Compound; Symmetry; System; Theory; Remark; Result; measured
ZrVBi; I4/mmm; -; r2SCAN+D3(BJ)-ATM; -; "DOS within ~0.2 eV of E_F 0.449 states/eV per atom; DOS spin polarization near E_F -37.21 %; largest local spin magnetic moment μ_spin 0.886 μB"; -
Hf3Ti2In; Cmmm; -; HISS; -; DOS within ~0.2 eV of E_F 0.736 states/eV per atom; -
Pd5ZnP; P4/mmm; -; AM05; -; DOS within ~0.2 eV of E_F 0.413 states/eV per atom; -
marcasite-type ruthenium dinitride; -; uniaxially strained by +4.5% along [001], zero transverse strain; PBEsol; doubtful: the average over energy may be far from the value at the Fermi level itself, and can even change the other way; DOS within ~0.2 eV of E_F 0.476 states/eV per atom; -
Ti2MoCu; P4/mmm; -; r2SCAN; -; "DOS within ~0.2 eV of E_F 0.938 states/eV per atom; mean Fermi velocity ⟨v_F⟩ 3.378 10⁵ m/s; unscreened plasma energy averaged over polarisation directions 4.801 eV; ω_p (basal plane) 4.828 eV; mean ρ_0 × λ over crystal directions 8.420 10⁻¹⁶ Ω m²; product of resistivity and electron mean free path in the ab plane 8.082 10⁻¹⁶ Ω m²"; -
A15 trichromium silicide; -; -3% biaxial strain parallel to (111), zero out-of-plane strain; r2SCAN+rVV10; -; "DOS within ~0.2 eV of E_F 0.592 states/eV per atom; strain energy E_s 44.29 meV per atom; half-trace of the in-plane stress tensor (compression negative) -22.74 GPa"; -
Rb (rubidium); I4/mmm; -; MS2; -; "DOS within ~0.2 eV of E_F 0.883 states/eV per atom; mean Fermi velocity ⟨v_F⟩ 7.659 10⁵ m/s"; -
LuScIn; P4/nmm; cell parameters taken from LaScIn; r2SCAN; -; "DOS within ~0.2 eV of E_F 1.323 states/eV per atom; unscreened plasma energy averaged over polarisation directions 2.484 eV; ω_p (basal plane) 2.631 eV; c-axis Drude plasma frequency 2.161 eV; mean ρ_0 × λ over crystal directions 18.66 10⁻¹⁶ Ω m²; product of resistivity and electron mean free path in the ab plane 17.48 10⁻¹⁶ Ω m²"; -
Zr2SnSe3Te3; P3m1; -; HSE06; doubtful; DOS within ~0.2 eV of E_F 0.134 states/eV per atom; -
In4BSb5; Imm2; under biaxial strain of -0.5% in the (001) plane; LDA; -; DOS within ~0.2 eV of E_F 0.049 states/eV per atom; -
GdPd2In; Fm-3m; under biaxial strain of +1% in the (001) plane; HSE06; -; "DOS within ~0.2 eV of E_F 0.474 states/eV per atom; DOS spin polarization near E_F -6.27 %; largest local spin magnetic moment μ_spin 7.119 μB; strain energy E_s 1.878 meV per atom; half-trace of the in-plane stress tensor (compression negative) 1.384 GPa"; -
SbO2At; Cmcm; under biaxial strain of -2% in the (001) plane; r2SCAN+D3(BJ); -; "DOS within ~0.2 eV of E_F 0.264 states/eV per atom; strain energy E_s 10.15 meV per atom; half-trace of the in-plane stress tensor (compression negative) -4.204 GPa"; -
LaCuSb; I41md; -; LDA; -; DOS within ~0.2 eV of E_F 0.730 states/eV per atom; -
ordered Sn0.25Ge0.125Si0.625; P3m1; under biaxial strain of +0.8% in the (0001) plane; OFR2; -; "DOS within ~0.2 eV of E_F 0.069 states/eV per atom; strain energy E_s 1.157 meV per atom; half-trace of the in-plane stress tensor (compression negative) 1.282 GPa"; -
LiAg2Ge; Fm-3m; -; HSE06; -; "DOS within ~0.2 eV of E_F 0.212 states/eV per atom; mean Fermi velocity ⟨v_F⟩ 12.33 10⁵ m/s"; -
V2Nb4C3; P-3m1; -; HSE06; doubtful; DOS within ~0.2 eV of E_F 0.268 states/eV per atom; -
epsilon-tetramanganese nitride; -; +0.5% [001] uniaxial strain; LDA; -; "DOS within ~0.2 eV of E_F 1.415 states/eV per atom; DOS spin polarization near E_F 16.18 %; largest local spin magnetic moment μ_spin 3.138 μB"; unstrained Mn4N (ε, Pm-3m): ordered moment 3.85 μB (for Mn, 77 K, corner site Mn I (0,0,0), neutron diffraction)
Ti3S2Se4; P-3m1; -; r2SCAN+rVV10; -; DOS within ~0.2 eV of E_F 0.236 states/eV per atom; -
Hf2RhNi; P4/mmm; -; MS-PBEl; -; DOS within ~0.2 eV of E_F 0.938 states/eV per atom; -
Zr5Mo; C2/m; +1.2% biaxial strain in the (001) plane; r2SCAN; -; "DOS within ~0.2 eV of E_F 1.245 states/eV per atom; strain energy E_s 3.365 meV per atom; half-trace of the in-plane stress tensor (compression negative) 1.964 GPa"; -
SrPdSb; P-6m2; +1% uniaxial strain along [1-100]; r2SCAN-L; -; "DOS within ~0.2 eV of E_F 0.537 states/eV per atom; mean Fermi velocity ⟨v_F⟩ 5.678 10⁵ m/s; strain energy E_s 0.764 meV per atom; uniaxial stress (+ tensile, − compressive) 0.825 GPa"; -
Ca3Cd2; P-3m1; on the lattice of Ca3Ag2; r2SCAN; -; "DOS within ~0.2 eV of E_F 0.673 states/eV per atom; unscreened plasma energy averaged over polarisation directions 2.247 eV; ω_p (basal plane) 1.985 eV; c-axis Drude plasma frequency 2.696 eV; mean ρ_0 × λ over crystal directions 41.49 10⁻¹⁶ Ω m²; product of resistivity and electron mean free path in the ab plane 51.12 10⁻¹⁶ Ω m²"; -
MoRh2Zn; P4/mmm; -; rMS-RPBEl; -; "DOS within ~0.2 eV of E_F 0.565 states/eV per atom; mean Fermi velocity ⟨v_F⟩ 5.650 10⁵ m/s"; -
Zr3NbN4; I4/mmm; -; PBEsol; -; DOS within ~0.2 eV of E_F 0.374 states/eV per atom; -
Y3Au2; Cmmm; -; PBEsol; -; "DOS within ~0.2 eV of E_F 1.078 states/eV per atom; Hill-averaged shear modulus G_H 19.68 GPa; VRH Young's modulus 53.43 GPa; unscreened plasma energy averaged over polarisation directions 3.037 eV; mean ρ_0 × λ over crystal directions 16.95 10⁻¹⁶ Ω m²; isotropic Poisson ratio (VRH) 0.357"; -
PtCd2; Cmcm; cell parameters taken from PtAg2; r2SCAN; -; "DOS within ~0.2 eV of E_F 0.294 states/eV per atom; unscreened plasma energy averaged over polarisation directions 7.477 eV; mean ρ_0 × λ over crystal directions 9.934 10⁻¹⁶ Ω m²"; -
ZrTa2Si2; P4/mbm; -; r2SCAN+SOC; -; DOS within ~0.2 eV of E_F 0.214 states/eV per atom; -
VNb2CN2; I4/mmm; cell parameters taken from TiNb2CN2; PBEsol; -; DOS within ~0.2 eV of E_F 0.577 states/eV per atom; -
VCu; Pm-3m; cell parameters taken from VRu; SCAN; -; "DOS within ~0.2 eV of E_F 0.744 states/eV per atom; mean Fermi velocity ⟨v_F⟩ 1.967 10⁵ m/s"; -
HfGe; Cmcm; -; r2SCAN; -; "DOS within ~0.2 eV of E_F 0.321 states/eV per atom; unscreened plasma energy averaged over polarisation directions 3.786 eV; mean ρ_0 × λ over crystal directions 21.04 10⁻¹⁶ Ω m²; total energy with respect to the Fm-3m structure 16.12 meV per atom"; -
hcp hafnium; -; under biaxial strain of +1% in the (10-10) plane; PBEsol; -; "DOS within ~0.2 eV of E_F 0.834 states/eV per atom; mean Fermi velocity ⟨v_F⟩ 3.803 10⁵ m/s; unscreened plasma energy averaged over polarisation directions 4.157 eV; mean ρ_0 × λ over crystal directions 13.86 10⁻¹⁶ Ω m²; strain energy E_s 3.172 meV per atom; half-trace of the in-plane stress tensor (compression negative) 2.198 GPa"; -
LiB (lithium monoboride); P63/mmc; cell parameters taken from IrB; HSE06; -; "DOS within ~0.2 eV of E_F 0.367 states/eV per atom; mean Fermi velocity ⟨v_F⟩ 6.459 10⁵ m/s"; -